compound, symmetry, case, functional, N(E) within ~0.2 eV of EF [states/eV per atom]
Ta8Ir, I4/mmm, "(110) surface, 20.5 Å film", r²SCAN, 0.918